First-principles data

Calculations on Cl3KMo [C2/c] with r2SCAN+U yield a magnetization M of 0.00 μ_B/atom.